Simulation summary

## corundum-structured In$_{2}$O$_{3}$(01$\bar{1}$2)/Ru(0001) interface
r2SCAN+rVV10 results
remark: this method failed a lab check: a work of adhesion's change between two substrates
work of separation (WoS): 2.29 J/m^2
adhesion energy W$_{ad}$ (capped at twice the metal's surface energy): 2.29 J/m^2
θ$_{c}$: 107 degrees

## R$\bar{3}$m YOF(0001) on a Pnma GeS(100) substrate
r2SCAN+rVV10 results
work of interfacial separation: 0.28 J/m^2
shortest nearest-neighbor distance across the interface: 2.89 Å
interface dipole potential: 0.06 eV

## WO$_{3}$(001)/Re(0001) interface
r2SCAN+rVV10 results
remark: the interface didn't stay intact; this method failed a lab check: a work of adhesion's change between two substrates
work of separation (WoS): 1.78 J/m^2
adhesion energy W$_{ad}$ (capped at twice the metal's surface energy): 1.78 J/m^2
θ$_{c}$: 116 degrees

## Pm$\bar{3}$m SrTl(110) on an I4/mmm Bi$_{2}$O$_{2}$Se(103) substrate
r2SCAN+rVV10 results
remark: this method failed a lab check: work of separation
work of interfacial separation: 1.45 J/m^2